compound  space group  functional  remark  E_mix (ref. SiO₂ and SnO₂, both P42/mnm) [meV/atom]
tetragonal SnSiO₄  I4₁md  DFT (PBEsol)  doubtful: the cell and its end members may not have kept one structure  129.2